DFT results

[HSEsol] Mg3CdZn3O7 (space group Cm, monoclinic), neutral missing Mg atom (site 1 of 3), 28-atom cell (remark: doubtful: the run may have ended in a false, metastable or unconverged electronic or spin state): net spin moment of the cell = 2 μB
[DFT (PBEsol)] NaBa3RuO6 (space group R-3c, rhombohedral), Fe at the Ru position, 1 in 4 (remark: not the ground state): net spin moment of the cell = 12 μB
[SOGGA] CaSb2F12, neutral missing F atom (site 1 of 6) in a sheet, 30-atom cell: net spin moment of the cell = 1 μB, largest spin moment on one atom = 0.281 μB
[r2SCAN meta-GGA] TaVO5 (space group P4/n, tetragonal), Mo at the Ta position, 1 in 4: net spin moment of the cell = 1 μB, largest spin moment on one atom = 0.366 μB
[r2SCAN meta-GGA] Cd5S3Se2 (space group Cm, monoclinic), P at the S position (site 1 of 2), 1 in 9 (remark: doubtful): net spin moment of the cell = 0.470 μB, largest spin moment on one atom = 0.133 μB
[DFT-LDA] K3AuSe2 (space group R-3c), neutral Se-on-Au antisite, 24-atom cell: net spin moment of the cell = 1 μB, largest spin moment on one atom = 0.328 μB
[r2SCAN meta-GGA] K5AuI4 (space group I4/mmm, tetragonal), neutral missing K atom (next to 4 Au and 2 I), 30-atom cell (remark: doubtful): net spin moment of the cell = 0.333 μB, largest spin moment on one atom = 0.075 μB
[HSE06+D3(BJ)] SbTeCl (space group P3m1, trigonal), neutral missing Cl atom, 27-atom cell (remark: doubtful): net spin moment of the cell = 0.500 μB, largest spin moment on one atom = 0.067 μB